Simulation summary

When substitutional Pb on the Ti site in tetragonal perovskite BTO is calculated with r²SCAN (remark: the perfect host is probably unstable at 0 K), the minimum Pb–O interatomic distance in charge state 0 is 2.11 Å, the displacement of Pb from the lattice site in charge state 0 is 0.09 Å, the minimum Pb–O interatomic distance in charge state -2 is 2.27 Å and the displacement of Pb from the lattice site in charge state -2 is 0.05 Å.